Computed values

[vdW-DF-C09] GaInY2O6 (P-3m1, No. 164): volume per atom = 14.2 A^3/atom
[LDA] Ge2Ti2Te5 (P-3m1, No. 164), +3% strain along [11-20], no Poisson relaxation: D(E) averaged from about 0.2 eV below to about 0.2 eV above E_F = 0.764 states/eV per atom
[PBEsol] CoWSi (Pnma, No. 62): calculated bandgap = 0.00 eV
[r²SCAN] PbGaPt6 (P4/mmm, No. 123), +1.5% isotropic strain within the (100) plane: c lattice constant = 8.144 Å, calculated density = 18.48 g/cm^3, mean nearest-neighbor separation = 2.749 Å, minimum distance from Pb to its nearest neighbors = 2.827 Å, maximum distance from Pb to its first-shell neighbors = 2.965 Å, lattice strain Δd/d_0 of the (100) planes = -2.003 %
[LDA] RuZrSr2O6 (P4/mmm, No. 123) (remark: doubtful): volume per atom = 12.6 A^3/atom
[PET-OMat-S (machine-learned potential)] Mo2NbTi (Imm2, No. 44), +1.6% isotropic strain within the (001) plane: E_strain = 5.941 meV/atom, average in-plane stress (σ_xx + σ_yy)/2 (tensile > 0) = 3.373 GPa
[PBEsol] Cd3CoO4 (Pm, No. 6): volume per atom = 14.7 A^3/atom
[PBEsol] InBGaAl2As5 (R3m), on the lattice of InBGaAl2P5 (remark: without LO-TO splitting): highest Γ-point phonon frequency = 675 cm-1